r2SCAN meta-GGA predicts that a Ga-for-Si substitution in α-Si$_3$N$_4$ (6c Wyckoff site, 4 N neighbors, mean distance 1.73 Å) has a minimum Ga–N interatomic distance in charge state 0 of 1.84 angstrom, an off-center displacement of Ga (charge state 0) of 0.06 angstrom, a minimum Ga–N interatomic distance in charge state -1 of 1.85 angstrom and an off-center displacement of Ga (charge state -1) of 0.03 angstrom.